DFT results

| compound | space group | case | theory | result |
|---|---|---|---|---|
| MgCd2BeTe4 | #6 | - | DFT-PBEsol | directionally averaged hole effective mass (harmonic mean) 0.296 m_e; GH 16.09 GPa; modulus of elasticity (Hill average) 42.87 GPa; polycrystalline Poisson's ratio ν (Hill average) 0.332; speed of sound (longitudinal, polycrystalline) 3.503 km/s |
| Nb2Co | #140 | (110)-plane biaxial strain: +3%, cell clamped out of plane | DFT (r2SCAN) | D(E) averaged from about 0.2 eV below to about 0.2 eV above EF 0.959 states/eV per atom; energy relative to the unstrained structure 36.40 meV atom⁻¹; half-trace of the in-plane stress tensor (compression negative) 11.68 GPa |